Computed values

the aqueous cleavage of the Si-O bond of Si(OH)3-OH by water (helped by F⁻), 3 further explicit waters, etchant at 1 mol/L, associative path by r2SCAN-D4/SMD//B3LYP-D4 (remark: this method missed its lab check) => Gibbs energy of the reactant complex relative to the separated reactants (25 °C) -3.2 kJ/mol, Gibbs energy of the first transition state relative to the separated reactants (Si-O forms and 2 H transfers, 25 °C) 68.5 kJ/mol, Gibbs energy of the first intermediate relative to the separated reactants (adduct, 25 °C) 51.5 kJ/mol, Gibbs energy of the second transition state relative to the separated reactants (2 H transfers, 25 °C) 60.1 kJ/mol, Gibbs energy of the second intermediate relative to the separated reactants (adduct, 25 °C) 51.6 kJ/mol, Gibbs energy of the third transition state relative to the separated reactants (Si-O breaks, 25 °C) 57.6 kJ/mol
nucleophilic cleavage by F⁻ of the Si–N bond in the Si(NH2)2(OH)-NHSiH3 cluster model of Si3N4 in aqueous media, associative attack at 1 molar etchant, with 4 more water molecules included explicitly by LC-ωPBE-D3(BJ)/SMD//B3LYP-D4 (remark: this method missed its lab check) => Gibbs energy of the reactant complex relative to the separated reactants (25 °C) 13.8 kJ/mol, Gibbs energy of the first transition state relative to the separated reactants (Si-F forms, 25 °C) 49.2 kJ/mol, Gibbs energy of the first intermediate relative to the separated reactants (adduct, 25 °C) 34.0 kJ/mol, Gibbs energy of the second transition state relative to the separated reactants (H transfer, 25 °C) 64.2 kJ/mol, Gibbs energy of the second intermediate relative to the separated reactants (adduct, 25 °C) 60.5 kJ/mol, Gibbs energy of the product complex relative to the separated reactants (25 °C) 11.2 kJ/mol
aqueous-phase scission of the Si-C linkage by F⁻ in the Si(CH3)(OH)2-CH3 cluster representing a low-κ organosilicate dielectric, associative attack at 1 molar etchant, with 3 more water molecules included explicitly by PBE0-D3(BJ)/SMD//B3LYP-D4 (remark: this method missed its lab check) => Gibbs energy of the reactant complex relative to the separated reactants (25 °C) 20.2 kJ/mol, Gibbs energy of the first transition state relative to the separated reactants (Si-F forms, 25 °C) 84.8 kJ/mol, Gibbs energy of the intermediate relative to the separated reactants (adduct, 25 °C) 67.8 kJ/mol, Gibbs energy of the second transition state relative to the separated reactants (Si-C breaks and H transfer, 25 °C) 165.9 kJ/mol, Gibbs energy of the product complex relative to the separated reactants (25 °C) -56.4 kJ/mol
the aqueous cleavage of the Si-N bond of Si(NHSiH3)2(NH2)-NHSiH3 (a cluster model of silicon nitride) by H2PO4⁻, 3 further explicit waters, etchant at 1 mol/L, associative path by LC-ωPBE-D3(BJ)/SMD//B3LYP-D4 (remark: this method missed its lab check) => Gibbs energy of the reactant complex relative to the separated reactants (25 °C) 12.5 kJ/mol, Gibbs energy of the first transition state relative to the separated reactants (Si-O forms, 25 °C) 33.3 kJ/mol, Gibbs energy of the first intermediate relative to the separated reactants (adduct, 25 °C) -10.4 kJ/mol, Gibbs energy of the second transition state relative to the separated reactants (H transfer, 25 °C) -2.9 kJ/mol, Gibbs energy of the second intermediate relative to the separated reactants (adduct, 25 °C) -0.3 kJ/mol, Gibbs energy of the third transition state relative to the separated reactants (Si-N breaks, 25 °C) 11.7 kJ/mol